Calculated properties

Calculations on the point defect Ge_N in wurtzite aluminum nitride (space group P63mc) (net spin 0 μB at charge +5 and 1 μB at charge +4) with DFT-r2SCAN (remark: one charge is never the lowest (negative U); an unsure charge correction; such energies were too low in their lab check) yield a vertical optical emission energy, conduction band to defect, charge +5 before capture of 2.69 eV and a vertical optical transition energy for hole ionization at q = +5 of 2.21 eV. With DD-r²SCAN, we obtain for Nb on Hf's site next to a vacancy of O in monoclinic HfO2 (space group P21/c) (on the O site with 3 Hf neighbours at a mean 2.08 Å, net spin 1 μB at charge -2 and 2 μB at charge -3, in a metastable form at charge -2) (remark: a lower electronic state was found; the spin is unsure; such values missed their lab check) a vertical optical emission energy, conduction band to defect, charge -2 before capture of 0.07 eV and a vertical electron photoionization energy of the defect in charge state -3 of 1.67 eV. Calculations on interstitial As in diamond cubic Si (space group Fd-3m) (net spin 0 μB at charge +3 and 1 μB at charge +2) with DFT-HSE06 (remark: the same atoms are lower as another defect; it has rearranged away from the named sites; one charge is never the lowest (negative U); such energies were too low in their lab check) yield a vertical optical emission energy, conduction band to defect, charge +3 before capture of 0.65 eV and a vertical optical transition energy for hole ionization at q = +3 of 0.49 eV. Calculations on the point defect Ni_Si in zinc blende silicon carbide (net spin 0 μB at charge +2 and 1 μB at charge +1) with DFT-r2SCAN (remark: such energies were too low in their lab check) yield a vertical optical emission energy, conduction band to defect, charge +2 before capture of 1.50 eV and a vertical optical transition energy for hole ionization at q = +2 of 0.22 eV. Calculations on the point defect Pt_Ge in diamond-cubic germanium (space group Fd-3m) (net spin 1 μB at charge -1 and 0 μB at charge -2) with HISS (remark: the spin is unsure; such values missed their lab check) yield a vertical optical emission energy, conduction band to defect, charge -1 before capture of 0.08 eV, a vertical electron photoionization energy of the defect in charge state -2 of 0.38 eV, a vertical optical emission energy, defect to valence band, charge -2 before capture of 0.69 eV and a vertical optical transition energy for hole ionization at q = -1 of 0.98 eV. Calculations on the point defect S_O in alpha-alumina (space group R-3c) (net spin 1 μB at charge +1 and 0 μB at charge 0) with HISS (remark: one charge is never the lowest (negative U); such values missed their lab check) yield a vertical optical emission energy, conduction band to defect, charge +1 before capture of 5.82 eV, a vertical electron photoionization energy of the defect in charge state 0 of 8.42 eV, a vertical optical emission energy, defect to valence band, charge 0 before capture of 1.03 eV and a vertical optical transition energy for hole ionization at q = +1 of 3.63 eV. Calculations on the point defect Ge_N in β-silicon nitride (on the N site with 3 Si neighbours at a mean 1.73 Å, net spin 0 μB at charge +3 and 1 μB at charge +2, in a metastable form at charge +3) with DD-r²SCAN (remark: a lower electronic state was found; one charge is never the lowest (negative U); such values missed their lab check) yield a vertical optical emission energy, conduction band to defect, charge +3 before capture of 4.50 eV and a vertical optical transition energy for hole ionization at q = +3 of 2.45 eV. Calculations on the point defect Va_Ga in beta-gallium oxide (on the Ga site with 4 O neighbours at a mean 1.84 Å, net spin 2 μB at charge -1 and 1 μB at charge -2, in a metastable form at charge -1) with DFT-HSE06 (remark: one charge is never the lowest (negative U); such energies were too low in their lab check) yield a vertical optical emission energy, conduction band to defect, charge -1 before capture of 1.30 eV and a vertical electron photoionization energy of the defect in charge state -2 of 3.74 eV.